Computed values

Zn$_4$TeSe$_2$S (space group I$\bar{4}$2m, #121)
functional: r2SCAN
largest linear electro-optic coefficient: 2.88 pm/V
(n³r)_max: 48.7 pm/V
highest n³r normalized by the relative permittivity in the field direction: 5.00 pm/V

silicon dioxide (SiO$_2$) (space group Cmc2$_1$, #36)
functional: r2SCAN
largest linear electro-optic coefficient: 0.09 pm/V
(n³r)_max: 0.26 pm/V
highest n³r normalized by the relative permittivity in the field direction: 0.08 pm/V

hafnium oxysulfide (HfOS) (space group P2$_1$3, #198)
functional: r2SCAN
largest linear electro-optic coefficient: 2.93 pm/V
(n³r)_max: 48.9 pm/V
highest n³r normalized by the relative permittivity in the field direction: 3.18 pm/V
optical index n: 2.554

NdP$_3$O$_9$·3H$_2$O (space group P$\bar{6}$, #174)
functional: r2SCAN
largest linear electro-optic coefficient: 0.87 pm/V
(n³r)_max: 3.37 pm/V
highest n³r normalized by the relative permittivity in the field direction: 0.52 pm/V

Sr3B6O11F2 (space group P21)
functional: r2SCAN
largest linear electro-optic coefficient: 1.29 pm/V
(n³r)_max: 5.67 pm/V
highest n³r normalized by the relative permittivity in the field direction: 0.78 pm/V

Al$_2$Mg$_2$SrN$_4$ (space group Cm, #8)
functional: r2SCAN
largest linear electro-optic coefficient: 2.25 pm/V
(n³r)_max: 24.1 pm/V
highest n³r normalized by the relative permittivity in the field direction: 1.83 pm/V

Zn$_2$Si$_2$SbAs$_3$ (space group C2, #5)
functional: r2SCAN
largest linear electro-optic coefficient: 3.58 pm/V
(n³r)_max: 146 pm/V
highest n³r normalized by the relative permittivity in the field direction: 11.0 pm/V

Cd$_8$Te$_7$Se (space group F$\bar{4}$3m, #216)
functional: r2SCAN and r2SCAN+rVV10
largest linear electro-optic coefficient: 6.21 pm/V
(n³r)_max: 126 pm/V
highest n³r normalized by the relative permittivity in the field direction: 12.0 pm/V
optical index n: 2.725

SrCa2WO6 (space group R3)
functional: r2SCAN
largest linear electro-optic coefficient: 5.37 pm/V
(n³r)_max: 38.3 pm/V
highest n³r normalized by the relative permittivity in the field direction: 2.41 pm/V

CuGa5S8 (space group P-42m)
functional: r2SCAN
largest linear electro-optic coefficient: 2.53 pm/V
(n³r)_max: 38.8 pm/V
highest n³r normalized by the relative permittivity in the field direction: 4.04 pm/V

CuAsO2 (space group C2)
functional: r2SCAN
largest linear electro-optic coefficient: 1.97 pm/V
(n³r)_max: 22.3 pm/V
highest n³r normalized by the relative permittivity in the field direction: 2.55 pm/V

Al2BiAs (space group I-42d, no. 122)
functional: r2SCAN and r2SCAN+rVV10
largest linear electro-optic coefficient: 1.41 pm/V
(n³r)_max: 51.7 pm/V
highest n³r normalized by the relative permittivity in the field direction: 3.99 pm/V

LiPN$_2$ (space group I$\bar{4}$2d, #122)
functional: r2SCAN
largest linear electro-optic coefficient: 0.81 pm/V
(n³r)_max: 6.53 pm/V
highest n³r normalized by the relative permittivity in the field direction: 0.81 pm/V

hexagonal chromium disilicide
functional: r2SCAN
largest linear electro-optic coefficient: 0.29 pm/V
(n³r)_max: 38.1 pm/V
highest n³r normalized by the relative permittivity in the field direction: 0.67 pm/V

CsLiSO$_3$·2H$_2$O (space group Cm, #8)
functional: r2SCAN
largest linear electro-optic coefficient: 3.10 pm/V
(n³r)_max: 11.6 pm/V
highest n³r normalized by the relative permittivity in the field direction: 2.08 pm/V

VCu$_2$KS$_4$ (space group Ama2, #40)
functional: r2SCAN
largest linear electro-optic coefficient: 2.25 pm/V
(n³r)_max: 31.0 pm/V
highest n³r normalized by the relative permittivity in the field direction: 3.46 pm/V